DFT results

[r²SCAN] cesium tin phosphide (CsSnP) [P6₃mc]: bulk modulus = 29 GPa
[r²SCAN] manganese cobalt arsenide (MnCo₂As) [Fm3̄m]: bulk modulus = 197 GPa